Relaxed structures from a DFT study of these cases:
- bis(ethylcyclopentadienyl)ruthenium adsorbed on a full inhibitor layer of (3-aminopropyl)triethoxysilane (bound by APTES + H* → SiC7H18NO2* + C2H6O; 0.7 per nm²) on methylated amorphous SiO2 (a model of SiOCH), with 2.8 Si-CH3 and 1.4 OH per nm²
- the reaction [C7H17NO2Si]H* + Ru(EtCp)2 → [C7H17NO2Si]Ru(EtCp)* + EtCpH (Ru(EtCp)2 = bis(ethylcyclopentadienyl)ruthenium) at a full inhibitor layer of (3-aminopropyl)triethoxysilane (bound by APTES + H* → SiC7H18NO2* + C2H6O; 0.7 per nm²) on methylated amorphous SiO2 (a model of SiOCH), with 2.8 Si-CH3 and 1.4 OH per nm²
- the reaction O-H* + Ru(EtCp)2 → O-Ru(EtCp)* + EtCpH (Ru(EtCp)2 = bis(ethylcyclopentadienyl)ruthenium) at a full inhibitor layer of (3-aminopropyl)triethoxysilane (bound by APTES + H* → SiC7H18NO2* + C2H6O; 0.7 per nm²) on methylated amorphous SiO2 (a model of SiOCH), with 2.8 Si-CH3 and 1.4 OH per nm²

They can include metastable forms and reference structures, such as a clean host or a free molecule. Learned potentials proposed many of the starting structures, and made any amorphous part.

A slab (C25H55NO58RuSi30), relaxed in r2SCAN+rVV10 with the first 34 atoms held:
170
Lattice="12.0481 0 0 -0.1842 12.0409 0 0 0 30" pbc="T T F"
H 6.495 8.504 6
H 1.397 2.37 6.221
H 5.891 4.253 6.189
H 11.44 11.547 6.236
O 0.269 11.591 6.618
O 0.771 2.226 6.933
O 8.161 3.645 7.092
H 10.633 4.226 7.212
Si 6.606 3.958 7.436
Si 6.571 8.685 7.449
Si 0.771 0.764 7.654
O 7.192 10.182 7.744
H 2.94 4.14 7.884
Si 9.444 3.98 8.027
O 5.941 2.668 8.148
O 7.549 7.546 8.092
O 5.076 8.57 8.086
O 2.237 0.405 8.21
O 6.488 5.182 8.481
O 9.145 0.083 8.704
O 11.695 0.874 8.784
O 9.067 5.368 8.81
O 3.884 10.753 8.875
O 9.703 2.679 8.951
Si 7.654 6.183 8.968
Si 7.948 10.878 9.001
Si 3.326 0.06 9.346
Si 10.2 1.178 9.301
Si 4.285 9.267 9.312
O 8.806 9.659 9.647
O 2.968 8.441 9.835
O 6.863 11.426 10.101
O 5.329 9.28 10.562
O 2.308 11.819 10.685
Si 3.024 4.298 9.331
O 3.025 5.893 9.466
O 4.473 1.163 9.662
Si 5.372 2.511 9.672
O 4.392 3.745 9.992
O 1.812 3.599 10.155
O 7.294 6.467 10.512
Si 2.856 7.022 10.579
O 6.54 2.617 10.815
O 10.333 1.092 10.903
Si 9.2 9.472 11.211
O 1.416 6.78 11.29
O 11.736 3.27 11.543
O 10.68 10.018 11.472
O 4.137 7.036 11.586
Si 1.308 3.316 11.67
O 9.014 7.958 11.717
Si 7.098 11.464 11.716
Si 10.474 2.34 11.923
O 9.046 3.157 11.866
Si 7.661 7.092 11.949
Si 4.966 8.408 11.921
Si 7.589 2.405 12.039
Si 2.003 0.292 12.131
O 7.949 0.84 12.063
O 8.176 10.343 12.096
O 1.967 1.926 12.22
O 0.314 11.828 12.329
O 6.407 7.979 12.518
O 1.71 4.567 12.653
Si 1.176 6.114 12.756
Si 11.431 10.601 12.775
O 5.871 11.268 12.751
O 3.972 9.254 12.872
O 7.959 5.955 13.03
O 0.27 9.351 13.282
O 2.737 11.617 13.257
O 10.773 1.822 13.41
O 11.718 6.106 13.355
O 7.092 2.742 13.546
O 1.942 7.175 13.739
H 9.221 3.926 13.761
O 10.395 11.237 13.866
Si 3.353 10.286 13.962
Si 1.132 8.476 14.34
Si 5.977 11.234 14.417
Si 10.35 0.699 14.494
O 9.156 4.32 14.642
Si 8.485 5.811 14.568
H 7.074 9.093 14.689
H 8.282 10.372 14.746
H 3.555 1.499 14.761
O 8.814 1.018 14.868
Si 7.408 1.861 14.921
Si 11.282 6.477 14.919
O 9.704 6.872 14.859
O 2.253 9.508 14.881
O 6.272 0.707 14.95
O 4.532 10.72 14.952
H 3.86 3.21 15.088
C 7.275 10.101 15.052
H 1.417 2.67 15.26
O 0.06 7.841 15.372
C 3.515 2.271 15.528
H 6.234 5.591 15.548
H 11.575 4.144 15.626
O 11.278 0.856 15.777
C 7.151 6.133 15.78
H 6.905 7.198 15.785
H 2.866 5.312 15.934
C 2.114 2.415 16.069
C 11.681 5.123 16.092
H 7.227 10.092 16.145
H 4.203 1.979 16.323
H 6.404 3.498 16.438
H 10.642 10.146 16.446
C 7.249 2.81 16.481
H 0.64 5.234 16.501
H 3.026 7.935 16.534
O 1.726 1.173 16.666
H 8.146 3.377 16.72
C 3.468 5.747 16.718
H 2.058 3.205 16.826
H 7.458 5.868 16.793
H 10.986 5.163 16.934
H 9.623 7.968 16.866
C 3.555 7.137 17.029
Si 0.213 0.771 17.079
H 7.053 2.097 17.286
H 0.894 10.555 17.288
H 3.735 9.984 17.516
C 10.813 10.276 17.521
H 4.488 3.974 17.637
C 4.338 5.042 17.607
H 9.675 1.724 17.718
C 0.049 11.085 17.745
H 11.841 8.436 17.832
N 9.81 7.973 17.865
H 9.934 10.808 17.91
C 4.484 7.308 18.103
O 11.695 1.873 18.152
H 5.877 8.9 18.173
C 10.904 8.895 18.164
H 8.955 8.284 18.314
C 4.965 6.006 18.457
C 10.334 1.84 18.587
H 11.93 6.428 18.633
C 3.933 9.738 18.56
H 10.137 3.984 18.701
C 4.948 8.607 18.683
Ru 2.826 6.039 18.795
H 0.279 11.137 18.817
H 0.808 3.915 18.987
H 2.987 9.451 19.024
H 4.297 10.644 19.047
H 10.185 0.967 19.237
H 5.686 5.796 19.235
C 10.001 3.108 19.337
C 0.68 6.132 19.296
H 10.977 8.995 19.252
C 1.161 4.802 19.493
H 8.961 3.082 19.669
H 5.217 8.449 19.732
H 10.643 3.222 20.211
C 1.409 6.997 20.165
H 1.276 8.066 20.254
C 2.183 4.852 20.491
H 2.746 4.01 20.866
C 2.348 6.214 20.909
H 3.554 7.738 21.764
H 4.171 6.111 21.996
C 3.255 6.709 21.988
C 2.59 6.653 23.366
H 1.686 7.264 23.385
H 2.303 5.63 23.615
H 3.264 7.017 24.143

A slab (C25H55NO58RuSi30), relaxed in r2SCAN+rVV10 with the first 34 atoms held:
170
Lattice="12.0481 0 0 -0.1842 12.0409 0 0 0 30" pbc="T T F"
H 6.495 8.504 6
H 1.397 2.37 6.221
H 5.891 4.253 6.189
H 11.44 11.547 6.236
O 0.269 11.591 6.618
O 0.771 2.226 6.933
O 8.161 3.645 7.092
H 10.633 4.226 7.212
Si 6.606 3.958 7.436
Si 6.571 8.685 7.449
Si 0.771 0.764 7.654
O 7.192 10.182 7.744
H 2.94 4.14 7.884
Si 9.444 3.98 8.027
O 5.941 2.668 8.148
O 7.549 7.546 8.092
O 5.076 8.57 8.086
O 2.237 0.405 8.21
O 6.488 5.182 8.481
O 9.145 0.083 8.704
O 11.695 0.874 8.784
O 9.067 5.368 8.81
O 3.884 10.753 8.875
O 9.703 2.679 8.951
Si 7.654 6.183 8.968
Si 7.948 10.878 9.001
Si 3.326 0.06 9.346
Si 10.2 1.178 9.301
Si 4.285 9.267 9.312
O 8.806 9.659 9.647
O 2.968 8.441 9.835
O 6.863 11.426 10.101
O 5.329 9.28 10.562
O 2.308 11.819 10.685
Si 3.019 4.298 9.331
O 3.015 5.893 9.465
O 4.472 1.164 9.662
Si 5.368 2.513 9.668
O 4.388 3.746 9.99
O 1.808 3.596 10.153
O 7.305 6.466 10.514
Si 2.852 7.022 10.579
O 6.543 2.618 10.801
O 10.332 1.093 10.905
Si 9.201 9.483 11.214
O 1.412 6.785 11.292
O 10.672 10.048 11.488
O 11.739 3.264 11.55
O 4.139 7.03 11.58
Si 1.311 3.316 11.672
O 9.023 7.967 11.718
Si 7.093 11.468 11.715
Si 10.47 2.343 11.926
O 9.043 3.161 11.858
Si 7.676 7.091 11.95
Si 4.972 8.398 11.918
Si 7.585 2.412 12.029
Si 2.011 0.295 12.133
O 7.94 0.845 12.068
O 8.169 10.346 12.098
O 1.978 1.928 12.219
O 0.32 11.841 12.356
O 6.413 7.968 12.516
O 1.714 4.572 12.647
O 5.861 11.265 12.741
Si 1.176 6.116 12.76
Si 11.418 10.625 12.799
O 3.98 9.241 12.872
O 7.995 5.956 13.027
O 2.757 11.615 13.247
O 0.245 9.367 13.308
O 10.748 1.839 13.422
O 11.722 6.093 13.374
O 7.067 2.764 13.523
O 1.935 7.19 13.734
H 9.231 3.9 13.799
O 10.382 11.272 13.888
Si 3.36 10.277 13.955
Si 1.129 8.486 14.344
Si 5.967 11.245 14.407
Si 10.315 0.732 14.518
Si 8.491 5.802 14.574
O 9.13 4.297 14.673
H 7.091 9.124 14.681
H 8.284 10.414 14.746
O 6.227 0.727 14.918
O 8.774 1.063 14.882
Si 7.355 1.89 14.906
Si 11.301 6.468 14.941
O 9.718 6.842 14.895
O 2.253 9.516 14.877
H 3.828 2.08 14.976
C 7.279 10.134 15.049
O 4.533 10.714 14.951
H 2.346 3.022 15.244
H 1.859 0.588 15.344
O 0.063 7.846 15.381
H 6.234 5.573 15.514
C 3.058 2.336 15.708
C 7.13 6.147 15.749
H 6.859 7.204 15.704
O 11.23 0.9 15.811
H 11.42 4.161 15.796
C 11.74 5.146 16.135
H 7.227 10.119 16.141
C 2.356 1.087 16.185
H 6.156 3.427 16.339
H 0.765 5.124 16.34
H 3.277 5.157 16.315
C 7.073 2.844 16.446
H 10.384 10.062 16.41
H 3.075 0.379 16.611
H 3.524 2.842 16.556
H 7.887 3.508 16.718
H 7.423 5.933 16.778
H 9.324 7.869 16.886
H 1.8 7.305 17.043
H 11.241 5.358 17.086
C 3.494 5.834 17.128
H 0.631 10.495 17.124
O 1.398 1.433 17.188
Si 11.979 0.738 17.257
H 6.906 2.13 17.256
H 3.151 10.081 17.446
C 2.72 6.975 17.504
C 10.564 10.2 17.482
H 9.284 1.614 17.568
C 11.872 10.978 17.689
H 11.514 8.312 17.834
N 9.466 7.948 17.888
H 9.704 10.762 17.87
H 5.389 5.007 17.999
C 4.616 5.76 18.012
C 10.602 8.828 18.153
H 8.615 8.347 18.27
O 11.191 1.616 18.372
C 9.781 1.686 18.542
C 3.449 10.114 18.496
H 4.541 10.139 18.524
H 9.745 3.841 18.621
C 3.352 7.614 18.616
H 0.423 3.902 18.706
H 0.131 10.922 18.742
C 4.533 6.86 18.922
H 3.075 11.045 18.931
H 9.447 0.838 19.153
C 9.435 2.987 19.228
Ru 2.795 5.58 19.184
C 2.909 8.894 19.246
H 10.689 8.957 19.237
H 11.344 6.331 19.326
H 1.815 8.926 19.252
H 2.674 2.657 19.419
H 8.36 3.059 19.402
C 1.095 4.232 19.483
H 5.234 7.084 19.713
C 2.295 3.563 19.868
H 9.949 3.048 20.187
C 0.931 5.389 20.312
C 11.832 6.346 20.304
H 3.229 8.921 20.292
H 0.164 7.362 20.446
C 2.884 4.299 20.941
C 2.042 5.421 21.215
H 10.397 5.031 21.271
H 9.967 6.741 21.343
C 10.8 6.037 21.391
H 3.797 4.051 21.459
H 2.21 6.171 21.975
H 11.247 6.101 22.385

A slab (C25H55NO58RuSi30), relaxed in r2SCAN+rVV10 with the first 34 atoms held:
170
Lattice="12.0481 0 0 -0.1842 12.0409 0 0 0 30" pbc="T T F"
H 6.495 8.504 6
H 1.397 2.37 6.221
H 5.891 4.253 6.189
H 11.44 11.547 6.235
O 0.269 11.591 6.618
O 0.771 2.226 6.933
O 8.161 3.645 7.092
H 10.633 4.226 7.212
Si 6.606 3.958 7.436
Si 6.571 8.685 7.449
Si 0.771 0.764 7.654
O 7.192 10.182 7.744
H 2.94 4.14 7.884
Si 9.444 3.98 8.027
O 5.941 2.668 8.148
O 7.549 7.546 8.092
O 5.076 8.57 8.086
O 2.237 0.405 8.21
O 6.488 5.182 8.481
O 9.145 0.083 8.704
O 11.695 0.874 8.784
O 9.067 5.368 8.81
O 3.884 10.753 8.875
O 9.703 2.679 8.951
Si 7.654 6.183 8.968
Si 7.948 10.878 9.001
Si 3.326 0.06 9.346
Si 10.2 1.178 9.301
Si 4.285 9.267 9.312
O 8.806 9.659 9.647
O 2.968 8.441 9.835
O 6.863 11.426 10.101
O 5.329 9.28 10.562
O 2.308 11.819 10.685
Si 3.018 4.3 9.331
O 3.035 5.896 9.46
O 4.476 1.16 9.664
Si 5.369 2.513 9.671
O 4.381 3.739 9.992
O 1.798 3.616 10.156
O 7.304 6.469 10.513
Si 2.856 7.021 10.576
O 6.538 2.633 10.812
O 10.322 1.081 10.904
Si 9.202 9.484 11.212
O 1.409 6.784 11.27
O 10.68 10.039 11.463
O 11.73 3.247 11.553
O 4.135 7.035 11.588
Si 1.301 3.322 11.672
O 9.021 7.971 11.721
Si 7.092 11.467 11.715
Si 10.47 2.319 11.937
O 9.046 3.15 11.879
Si 4.973 8.402 11.92
Si 7.579 2.415 12.041
Si 7.679 7.089 11.951
Si 2.005 0.305 12.127
O 7.928 0.848 12.061
O 8.177 10.354 12.097
O 1.985 1.94 12.215
O 0.306 11.865 12.322
O 6.413 7.963 12.52
O 1.679 4.581 12.653
Si 1.148 6.13 12.738
O 5.863 11.264 12.746
Si 11.439 10.622 12.762
O 3.983 9.248 12.878
O 8.011 5.944 13.014
O 0.315 9.386 13.232
O 11.678 6.16 13.313
O 2.733 11.62 13.254
O 10.755 1.8 13.428
O 7.077 2.761 13.546
H 9.246 3.871 13.739
O 1.916 7.184 13.726
O 10.404 11.224 13.874
Si 3.348 10.286 13.954
Si 1.127 8.498 14.318
Si 5.955 11.251 14.411
Si 10.306 0.676 14.504
O 9.209 4.274 14.617
Si 8.507 5.751 14.556
H 8.251 10.334 14.716
O 8.753 0.976 14.816
H 6.995 9.101 14.786
O 6.208 0.734 14.927
Si 7.376 1.858 14.911
Si 11.294 6.505 14.898
O 9.697 6.812 14.934
O 2.255 9.51 14.881
O 4.517 10.728 14.953
C 7.245 10.124 15.071
H 1.621 0.921 15.349
O 0.01 7.912 15.328
H 6.266 5.334 15.4
H 3.908 1.872 15.532
H 6.715 7.021 15.597
H 11.594 4.2 15.703
C 7.085 5.997 15.683
O 11.174 0.837 15.829
H 3.759 7.28 15.776
C 11.905 5.194 16.021
H 0.949 5.233 16.073
H 2.696 3.006 16.174
H 7.232 10.19 16.162
C 2.144 0.934 16.312
C 3.174 2.036 16.324
H 2.436 11.997 16.449
C 7.252 2.751 16.506
H 6.297 3.271 16.598
H 8.06 3.456 16.675
H 7.327 5.822 16.731
C 3.366 6.827 16.674
H 4.435 4.859 16.765
H 11.529 5.377 17.031
H 9.658 7.97 17.051
H 11.804 10.236 17.142
C 3.726 5.547 17.197
H 9.317 10.513 17.214
H 7.285 1.99 17.291
H 3.698 2.058 17.282
H 10.328 3.201 17.349
Si 11.716 0.61 17.36
O 1.206 1.146 17.369
H 1.922 8.362 17.424
H 4.898 10.356 17.55
C 2.391 7.398 17.552
H 11.152 8.112 17.638
H 6.677 8.298 17.575
N 10.187 7.967 17.918
C 11.339 10.892 17.89
C 9.886 10.475 18.152
C 10.755 2.927 18.32
O 10.85 1.504 18.403
H 11.76 3.359 18.372
C 2.973 5.333 18.391
C 6.167 8.105 18.507
C 2.139 6.473 18.618
Ru 4.251 7.095 18.635
C 4.859 10.353 18.643
H 3.28 11.84 18.722
C 9.745 9.078 18.76
H 2.707 10.168 18.76
H -0.121 10.775 18.809
H 9.419 11.199 18.827
H 3.011 4.454 19.017
H 8.699 8.901 19.025
H 5.628 11.061 18.979
H 6.965 6.099 19.12
C 5.228 8.987 19.134
C 3.493 10.842 19.106
H 0.142 6.273 19.292
C 6.317 6.938 19.318
H 8.885 3.021 19.38
C 9.889 3.444 19.442
H 9.812 4.533 19.383
H 0.729 8.717 19.506
C 1.111 6.589 19.699
H 10.311 9.041 19.695
H 3.432 10.891 20.195
C 0.963 7.987 20.283
C 4.799 8.346 20.342
H 10.314 3.179 20.41
H 1.357 5.878 20.493
C 5.464 7.087 20.453
H 1.889 8.304 20.761
H 0.158 8.019 21.018
H 4.102 8.753 21.056
H 5.347 6.377 21.257

A slab (C11H37NO58Si30), relaxed in r2SCAN+rVV10 with the first 34 atoms held:
137
Lattice="12.0481 0 0 -0.1842 12.0409 0 0 0 27.5" pbc="T T F"
H 6.495 8.504 6
H 1.397 2.37 6.221
H 5.891 4.253 6.189
H 11.44 11.547 6.235
O 0.269 11.591 6.618
O 0.771 2.226 6.933
O 8.161 3.645 7.092
H 10.633 4.226 7.212
Si 6.606 3.958 7.436
Si 6.571 8.685 7.449
Si 0.771 0.764 7.654
O 7.192 10.182 7.743
H 2.94 4.14 7.884
Si 9.444 3.98 8.027
O 5.941 2.668 8.148
O 7.549 7.546 8.092
O 5.076 8.57 8.086
O 2.237 0.405 8.21
O 6.488 5.182 8.481
O 9.145 0.083 8.704
O 11.695 0.874 8.784
O 9.067 5.368 8.81
O 3.884 10.753 8.875
O 9.703 2.679 8.951
Si 7.654 6.183 8.968
Si 7.948 10.878 9
Si 3.326 0.06 9.347
Si 10.2 1.178 9.301
Si 4.285 9.267 9.312
O 8.806 9.659 9.647
O 2.968 8.441 9.835
O 6.863 11.426 10.101
O 5.329 9.28 10.562
O 2.308 11.819 10.685
Si 3.017 4.296 9.33
O 3.026 5.892 9.459
O 4.475 1.162 9.663
Si 5.369 2.513 9.671
O 4.382 3.74 9.992
O 1.8 3.605 10.154
O 7.306 6.465 10.516
Si 2.858 7.02 10.572
O 6.54 2.63 10.81
O 10.324 1.085 10.904
Si 9.2 9.479 11.213
O 1.416 6.785 11.275
O 10.677 10.031 11.473
O 11.732 3.25 11.559
O 4.14 7.031 11.579
Si 1.304 3.316 11.672
O 9.015 7.966 11.725
Si 7.091 11.465 11.715
Si 10.47 2.322 11.94
O 9.045 3.149 11.882
Si 4.968 8.402 11.917
Si 7.579 2.412 12.04
Si 7.669 7.089 11.955
Si 2.006 0.297 12.131
O 7.928 0.846 12.062
O 8.176 10.351 12.098
O 1.979 1.931 12.217
O 0.312 11.844 12.333
O 6.407 7.97 12.518
O 1.693 4.575 12.647
Si 1.165 6.123 12.739
O 5.861 11.26 12.742
Si 11.434 10.61 12.776
O 3.971 9.247 12.866
O 7.975 5.955 13.04
O 11.698 6.142 13.317
O 0.292 9.364 13.258
O 2.74 11.619 13.257
O 10.758 1.8 13.429
O 7.07 2.758 13.542
H 9.222 3.884 13.749
O 1.932 7.175 13.731
O 10.402 11.226 13.883
Si 3.351 10.28 13.953
Si 1.137 8.485 14.326
Si 5.958 11.242 14.408
Si 10.305 0.681 14.509
O 9.184 4.284 14.628
Si 8.502 5.77 14.574
H 7.041 9.104 14.694
O 8.753 0.987 14.819
H 8.266 10.366 14.751
O 6.209 0.724 14.922
Si 7.368 1.857 14.908
Si 11.301 6.49 14.895
O 9.712 6.825 14.9
O 2.258 9.505 14.879
O 4.524 10.712 14.95
C 7.253 10.113 15.054
H 1.613 0.869 15.354
O 0.047 7.873 15.351
H 3.874 1.884 15.483
H 6.287 5.421 15.573
H 11.535 4.176 15.698
H 6.829 7.092 15.736
O 11.171 0.847 15.834
C 7.152 6.05 15.783
C 11.861 5.162 16.026
H 2.64 3.009 16.09
H 0.904 5.171 16.09
H 7.194 10.108 16.145
C 2.143 0.929 16.313
C 3.144 2.059 16.277
C 7.223 2.752 16.5
H 2.467 12.013 16.478
H 6.262 3.262 16.579
H 8.023 3.463 16.678
H 7.49 5.857 16.803
H 9.596 8.078 16.891
H 11.47 5.347 17.029
H 11.76 10.229 17.102
H 3.675 2.127 17.228
H 9.285 10.621 17.171
H 7.255 1.991 17.285
Si 11.719 0.605 17.361
O 1.206 1.146 17.369
H 10.272 3.165 17.374
H 11.058 8.125 17.569
N 10.073 8.012 17.785
C 11.318 10.881 17.866
C 9.846 10.517 18.108
C 10.706 2.899 18.344
O 10.851 1.481 18.418
H 11.695 3.367 18.405
C 9.638 9.102 18.653
H -0.151 10.719 18.783
H 9.409 11.233 18.811
H 8.575 8.956 18.87
H 8.832 2.913 19.398
H 9.698 4.459 19.417
C 9.818 3.375 19.468
H 10.165 9.007 19.608
H 10.252 3.117 20.434

A slab (C11H37NO58Si30), relaxed in r2SCAN+rVV10 with the first 34 atoms held:
137
Lattice="12.0481 0 0 -0.1842 12.0409 0 0 0 27.5" pbc="T T F"
H 6.495 8.504 6
H 1.397 2.37 6.221
H 5.891 4.253 6.189
H 11.44 11.547 6.235
O 0.269 11.591 6.618
O 0.771 2.226 6.933
O 8.161 3.645 7.092
H 10.633 4.226 7.212
Si 6.606 3.958 7.436
Si 6.571 8.685 7.449
Si 0.771 0.764 7.654
O 7.192 10.182 7.743
H 2.94 4.14 7.884
Si 9.444 3.98 8.027
O 5.941 2.668 8.148
O 7.549 7.546 8.092
O 5.076 8.57 8.086
O 2.237 0.405 8.21
O 6.488 5.182 8.481
O 9.145 0.083 8.704
O 11.695 0.874 8.784
O 9.067 5.368 8.81
O 3.884 10.753 8.875
O 9.703 2.679 8.951
Si 7.654 6.183 8.968
Si 7.948 10.878 9
Si 3.326 0.06 9.347
Si 10.2 1.178 9.301
Si 4.285 9.267 9.312
O 8.806 9.659 9.647
O 2.968 8.441 9.835
O 6.863 11.426 10.101
O 5.329 9.28 10.562
O 2.308 11.819 10.685
Si 3.019 4.301 9.331
O 3.024 5.896 9.468
O 4.474 1.162 9.663
Si 5.37 2.513 9.672
O 4.385 3.742 9.992
O 1.801 3.612 10.152
O 7.301 6.467 10.514
Si 2.853 7.024 10.581
O 6.537 2.622 10.816
O 10.325 1.085 10.904
Si 9.201 9.477 11.211
O 1.411 6.789 11.289
O 11.729 3.258 11.546
O 10.681 10.026 11.463
O 4.135 7.036 11.588
Si 1.3 3.322 11.667
O 9.018 7.964 11.722
Si 7.094 11.465 11.715
Si 10.47 2.329 11.931
O 9.044 3.154 11.869
Si 4.969 8.405 11.92
Si 7.584 2.41 12.042
Si 7.67 7.09 11.951
Si 2.003 0.302 12.127
O 7.937 0.843 12.07
O 8.176 10.347 12.095
O 1.975 1.936 12.205
O 0.307 11.852 12.324
O 6.409 7.968 12.519
O 1.684 4.578 12.651
O 5.864 11.265 12.743
Si 1.157 6.126 12.754
Si 11.433 10.615 12.764
O 3.976 9.255 12.87
O 7.985 5.949 13.026
O 11.693 6.137 13.347
O 0.297 9.376 13.254
O 2.731 11.624 13.258
O 10.759 1.815 13.421
O 7.091 2.757 13.549
O 1.924 7.18 13.744
H 9.245 3.889 13.766
O 10.387 11.233 13.856
Si 3.352 10.289 13.955
Si 1.131 8.497 14.329
Si 5.965 11.245 14.409
Si 10.334 0.687 14.503
O 9.187 4.295 14.641
Si 8.492 5.775 14.566
H 7.045 9.104 14.723
H 8.268 10.367 14.703
O 6.239 0.724 14.929
O 8.796 1.015 14.869
Si 7.391 1.863 14.921
Si 11.283 6.512 14.917
O 9.69 6.843 14.91
O 2.258 9.513 14.881
O 4.524 10.73 14.949
H 3.373 2.076 14.953
C 7.268 10.121 15.049
H 1.662 2.534 15.05
O 0.03 7.898 15.35
H 6.256 5.407 15.482
C 2.543 2.268 15.638
C 7.103 6.046 15.733
H 6.767 7.084 15.662
H 2.007 0.194 15.848
O 11.279 0.819 15.779
H 11.502 4.21 15.758
C 11.809 5.201 16.087
H 7.256 10.146 16.141
H 0.848 5.216 16.2
H 2.802 3.118 16.273
H 10.17 9.973 16.446
C 2.269 1.047 16.487
C 7.201 2.768 16.502
H 6.222 3.245 16.558
H 7.972 3.508 16.688
H 7.395 5.863 16.768
H 9.049 7.802 16.891
H 3.157 0.762 17.057
H 11.371 5.39 17.071
H 0.43 10.351 17.207
Si 11.807 0.595 17.319
H 7.244 2.015 17.293
H 10.134 3.004 17.335
O 1.218 1.311 17.421
C 10.352 10.08 17.523
H 11.256 8.154 17.788
C 11.662 10.842 17.752
N 9.198 7.858 17.893
H 9.505 10.646 17.932
C 10.373 8.688 18.153
C 10.56 2.744 18.312
H 8.372 8.298 18.283
O 10.802 1.335 18.359
H 11.512 3.275 18.411
H -0.106 10.791 18.812
H 10.493 8.782 19.237
H 8.67 2.595 19.33
C 9.615 3.131 19.423
H 9.411 4.204 19.384
H 10.05 2.895 20.395

A slab (C11H37NO58Si30), relaxed in r2SCAN+rVV10 with the first 34 atoms held:
137
Lattice="12.0481 0 0 -0.1842 12.0409 0 0 0 27.5" pbc="T T F"
H 6.495 8.504 6
H 1.397 2.37 6.221
H 5.891 4.253 6.189
H 11.44 11.547 6.235
O 0.269 11.591 6.618
O 0.771 2.226 6.933
O 8.161 3.645 7.092
H 10.633 4.226 7.212
Si 6.606 3.958 7.436
Si 6.571 8.685 7.449
Si 0.771 0.764 7.654
O 7.192 10.182 7.743
H 2.94 4.14 7.884
Si 9.444 3.98 8.027
O 5.941 2.668 8.148
O 7.549 7.546 8.092
O 5.076 8.57 8.086
O 2.237 0.405 8.21
O 6.488 5.182 8.481
O 9.145 0.083 8.704
O 11.695 0.874 8.784
O 9.067 5.368 8.81
O 3.884 10.753 8.875
O 9.703 2.679 8.951
Si 7.654 6.183 8.968
Si 7.948 10.878 9
Si 3.326 0.06 9.347
Si 10.2 1.178 9.301
Si 4.285 9.267 9.312
O 8.806 9.659 9.647
O 2.968 8.441 9.835
O 6.863 11.426 10.101
O 5.329 9.28 10.562
O 2.308 11.819 10.685
Si 3.018 4.299 9.332
O 3.014 5.894 9.474
O 4.473 1.164 9.663
Si 5.369 2.514 9.671
O 4.387 3.746 9.99
O 1.807 3.6 10.155
O 7.301 6.466 10.515
Si 2.85 7.025 10.585
O 6.538 2.627 10.814
O 10.327 1.087 10.903
Si 9.205 9.476 11.21
O 1.41 6.789 11.299
O 11.734 3.26 11.546
O 10.69 10.015 11.458
O 4.134 7.038 11.589
Si 1.305 3.316 11.671
O 9.015 7.964 11.722
Si 7.099 11.466 11.714
Si 10.473 2.331 11.928
O 9.047 3.156 11.871
Si 4.965 8.409 11.922
Si 7.585 2.412 12.039
Si 7.666 7.093 11.951
Si 2.008 0.297 12.132
O 7.939 0.847 12.061
O 8.187 10.353 12.095
O 1.975 1.931 12.22
O 0.313 11.842 12.32
O 6.407 7.974 12.519
O 1.695 4.571 12.653
O 5.873 11.261 12.747
Si 1.164 6.118 12.763
Si 11.444 10.602 12.758
O 3.973 9.258 12.871
O 7.976 5.959 13.034
O 0.307 9.363 13.248
O 2.737 11.622 13.261
O 10.769 1.808 13.413
O 11.704 6.114 13.368
O 7.089 2.754 13.546
H 9.237 3.907 13.752
O 1.934 7.169 13.752
O 10.4 11.22 13.852
Si 3.355 10.291 13.965
Si 1.142 8.491 14.331
Si 5.975 11.238 14.413
Si 10.333 0.676 14.485
O 9.185 4.305 14.631
Si 8.495 5.787 14.57
H 7.068 9.099 14.705
H 8.284 10.37 14.73
O 8.792 0.994 14.835
H 3.608 1.61 14.835
O 6.25 0.716 14.935
Si 7.399 1.855 14.912
Si 11.285 6.51 14.93
O 9.695 6.853 14.906
O 2.264 9.507 14.885
O 4.537 10.718 14.951
C 7.278 10.112 15.052
H 3.71 3.331 15.234
H 1.34 2.569 15.258
O 0.038 7.896 15.351
H 6.253 5.465 15.508
C 3.45 2.344 15.624
H 6.825 7.118 15.721
O 11.224 0.826 15.792
C 7.125 6.068 15.759
H 11.376 4.244 15.919
C 2.016 2.331 16.091
C 11.79 5.227 16.14
H 7.245 10.117 16.145
H 0.832 5.155 16.161
H 4.121 2.099 16.449
H 10.473 10.07 16.391
C 7.267 2.771 16.495
H 6.371 3.391 16.523
O 1.699 1.033 16.606
H 8.135 3.39 16.703
H 7.429 5.849 16.784
H 1.85 3.074 16.878
H 9.285 7.966 16.886
Si 0.193 0.631 17.057
H 11.465 5.528 17.139
H 0.76 10.349 17.118
H 7.168 2.024 17.287
C 10.673 10.212 17.459
C -0.022 10.915 17.638
H 9.712 1.547 17.803
H 11.496 8.267 17.816
H 9.853 10.831 17.845
N 9.428 8.051 17.888
C 10.628 8.846 18.143
O 11.744 1.696 18.193
H 8.611 8.529 18.254
H 10.238 3.901 18.41
C 10.39 1.768 18.637
H 0.264 10.913 18.697
C 10.107 3.146 19.185
H 10.731 8.974 19.225
H 10.227 1.007 19.411
H 9.081 3.205 19.553
H 10.785 3.378 20.007
